Computed values

We ran PBEsol on a Mo monomer on bare TaC(100) (adsorbed without reacting with the surface) (remark: the same calculation in r2SCAN+rVV10 missed its lab check) and found that its binding energy against the free atom (positive if bound) is 3.99 eV.